Computed values

formula, case, functional, remark, result
the gas-phase protolysis Si(CH3)3(OCH3) + CH3OH → Si(CH3)2(OCH3)2 + CH4, -, PBE0-D3(BJ)//ωB97X-D3(BJ), the same calculation in ωB97M-V missed its lab check on activation energies, "activation enthalpy at 298 K (from separated reactants, singlet path) 156.6 kJ/mol"
oxidative addition reaction IrH(CO)3 + CH3OH → IrH2(CH3O)(CO)3 in the gas phase, -, PBE0-D3(BJ)//ωB97X-D3(BJ), the same calculation in ωB97M-V missed its lab check on activation energies, "activation enthalpy at 298 K (from separated reactants, singlet path) 124.9 kJ/mol"
gas-phase oxidative addition Rh(C2H4)2(acac) + N2H4 → Rh(C2H4)2(acac)(NH2)2, acac: acetylacetonate, r²SCAN-D4//ωB97X-D3(BJ), the same calculation in ωB97M-V missed its lab check on activation energies; spin-contaminated, "activation enthalpy at 298 K (from separated reactants, singlet path) 149.3 kJ/mol"
ligand-exchange pathway from MoCl4 + GeH4 to MoHCl3 + GeH3Cl in the gas phase, -, r²SCAN-D4//ωB97X-D3(BJ), not checked against measurements, "activation enthalpy at 298 K (from separated reactants, triplet path) 101.7 kJ/mol"
the gas-phase ligand exchange MoO2F2 + SiH(CH3)3 → MoH(O)2F + SiF(CH3)3, -, PBE0-D3(BJ)//ωB97X-D3(BJ), not checked against measurements, "activation enthalpy at 298 K (from separated reactants, singlet path) 39.9 kJ/mol"
gas-phase protolysis TiCpCl2F + HF → TiCpClF2 + HCl, -, PW6B95-D3(BJ)//ωB97X-D3(BJ), the same calculation in ωB97M-V missed its lab check on activation energies, "activation enthalpy at 298 K (from separated reactants, singlet path) 25.5 kJ/mol"
ligand-exchange pathway from SiBr4 + In(CH3)3 to SiBr3CH3 + In(CH3)2Br in the gas phase, -, PBE0-D3(BJ)//ωB97X-D3(BJ), not checked against measurements, "activation enthalpy at 298 K (from separated reactants, singlet path) 85.3 kJ/mol"
gas-phase ligand exchange Mo((CH3)3CN)2(N(CH3)2)2 + SiH2Cl2 → MoH((CH3)3CN)2(N(CH3)2) + SiHCl2N(CH3)2, -, PW6B95-D3(BJ)//ωB97X-D3(BJ), not checked against measurements, "activation enthalpy at 298 K (from separated reactants, singlet path) -15.4 kJ/mol"
Ta(NH2)2F3 + NH3 → Ta(NH2)3F2 + HF (gas-phase protonolysis), -, PW6B95-D3(BJ)//ωB97X-D3(BJ), the same calculation in ωB97M-V missed its lab check on activation energies; the saddle lies below the separated products, "activation enthalpy at 298 K (from separated reactants, singlet path) 58.3 kJ/mol"
gas-phase reaction MoCp2 + C6H5OH → MoH(OC6H5)Cp2, "second reactant: a molecular model of a phenolic hydroxyl; surface modeled: an oxidised carbon mask, or a resist", PBE0-D3(BJ)//ωB97X-D3(BJ), not checked against measurements, "activation enthalpy at 298 K (from separated reactants, triplet path) 77.4 kJ/mol"
gas-phase oxidative addition Ru(Me-amd)2(CO) + Si2H6 → Ru(Me-amd)2(SiH3)2(CO), "Me-amd: N,N'-dimethylacetamidinate", r²SCAN-D4//ωB97X-D3(BJ), the same calculation in ωB97M-V missed its lab check on activation energies, "activation enthalpy at 298 K (from separated reactants, singlet path) -15.6 kJ/mol"
SiCl4 + CH3C(O)OH → SiCl3OC(CH3)(O) + HCl (gas-phase protonolysis), -, ωB97M-V//ωB97X-D3(BJ), "this method missed its lab check on activation energies; part of the path wasn't followed, so the barrier may be higher", "activation enthalpy at 298 K (from separated reactants, singlet path) 56.4 kJ/mol"
gas-phase abstraction Ti(CH3CH(CH3)O)4 + CH3 → Ti(CH3CH(CH3)O)3(CH3C(CH3)O) + CH4, -, PW6B95-D3(BJ)//ωB97X-D3(BJ), the same calculation in ωB97M-V missed its lab check on activation energies, "activation enthalpy at 298 K (from separated reactants, doublet path) 15.4 kJ/mol"
the gas-phase oxygen transfer TaHCp2 + N2O → TaH(O)Cp2 + N2, -, PBE0-D3(BJ)//ωB97X-D3(BJ), the same calculation in ωB97M-V missed its lab check on activation energies; strong spin-orbit coupling is left out; a far lower saddle may exist, "activation enthalpy at 298 K (from separated reactants, singlet path) -7.2 kJ/mol"
the gas-phase protolysis GeCl4 + (CH3)3CNH2 → GeCl3NHC(CH3)3 + HCl, -, r²SCAN-D4//ωB97X-D3(BJ), the same calculation in ωB97M-V missed its lab check on activation energies, "activation enthalpy at 298 K (from separated reactants, singlet path) 35.0 kJ/mol"
ligand-exchange pathway from SiHCl3 + Ga(CH3)3 to SiCl3CH3 + GaH(CH3)2 in the gas phase, -, ωB97M-V//ωB97X-D3(BJ), not checked against measurements, "activation enthalpy at 298 K (from separated reactants, singlet path) 94.1 kJ/mol"
metathesis reaction Ga(C2H5)3(g) + SiH3N(CH3)2(g) → Ga(N(CH3)2)(C2H5)2(g) + SiH3CH2CH3(g), -, r²SCAN-D4//ωB97X-D3(BJ), not checked against measurements, "activation enthalpy at 298 K (from separated reactants, singlet path) 43.2 kJ/mol"
SiH2Cl2 + CH3SH → SiHCl2SCH3 + H2 (gas-phase protonolysis), -, ωB97M-V//ωB97X-D3(BJ), this method missed its lab check on activation energies, "activation enthalpy at 298 K (from separated reactants, singlet path) 175.9 kJ/mol"
gas-phase silylation MoH2(EtCp)2 + SiH4 → MoH2(EtCp)(SiH3) + EtCpH, EtCpH: 1-ethylcyclopentadiene, r²SCAN-D4//ωB97X-D3(BJ), "not checked against measurements; the saddle lies below the separated products; part of the path wasn't followed, so the barrier may be higher", "activation enthalpy at 298 K (from separated reactants, singlet path) 150.9 kJ/mol"
gas-phase abstraction reaction (EtCp)Rh(CO)2 + NH2 → Rh(cyclo[C(CH2CH2)CHCHCHCH])(CO)2 + NH3, -, ωB97M-V//ωB97X-D3(BJ), this method missed its lab check on activation energies, "activation enthalpy at 298 K (from separated reactants, doublet path) 30.5 kJ/mol"
ligand-exchange pathway from TiBr4 + GeH4 to TiHBr3 + GeH3Br in the gas phase, -, CCSD(T)//ωB97X-D3(BJ), "not checked against measurements; its basis overbinds saddles with such heavy atoms, so the barrier is probably too low", "activation enthalpy at 298 K (from separated reactants, singlet path) 137.7 kJ/mol"